Computed values

crystal & method & remark & log₁₀ of the rate coefficient in cm³ molecule⁻¹ s⁻¹ at 100 °C in the high-pressure limit & log₁₀ of the rate coefficient in cm³ molecule⁻¹ s⁻¹ at 200 °C in the high-pressure limit & log₁₀ of the rate coefficient in cm³ molecule⁻¹ s⁻¹ at 300 °C in the high-pressure limit & log₁₀ of the rate coefficient in cm³ molecule⁻¹ s⁻¹ at 400 °C in the high-pressure limit \\
\hline
homogeneous gas-phase protolytic reaction between Ta(OH)I$_{4}$ and H$_{2}$O producing Ta(OH)$_{2}$I$_{3}$ and HI & transition-state theory with Eckart tunneling on ωB97M-V//ωB97X-D3(BJ) & this method missed its lab check on rates & -14.7 & -14.5 & -14.4 & -14.3 \\